compound & symmetry & theory & electron band mass [m₀] \\
\hline
AgLiCdSiS$_{4}$ & #82 & AK13 & 0.44 \\
Sc$_{2}$Se$_{2}$Te & #71 & DFT-r2SCAN & 0.60 \\
BeMg$_{3}$TeS$_{3}$ & #160 & HSE12 & 0.35 \\
AuH$_{4}$WNS$_{4}$ & #82 & SCAN+rVV10 & 2.46 \\
MgSiO3 & P21/m & mTASK & 0.49 \\
Na$_{3}$InI$_{3}$Cl$_{3}$ & #1 & r²SCAN+D3(BJ)-ATM & 0.75 \\
Sr3PtO4 & I4/mmm & DFT-r2SCAN & 0.77 \\
NaLi$_{3}$Cl$_{4}$ & #44 & DFT-HSE06 & 0.50 \\